A copper interstitial adjacent to lanthanum at the hafnium position in monoclinic HfO2 (charge +1, spin 1/2, about C1 symmetry, nucleus: O with 1 Cu at 1.91 Å, 2 Hf at 2.14 to 2.15 Å and 1 La at 2.42 Å, 1.91 Å from the atom with the most spin) was studied in DD-PBE0 on HSE06 geometries (remark: the sign means little, as η is near 1), where its ¹⁷O quadrupole coupling constant equals 4.31 MHz.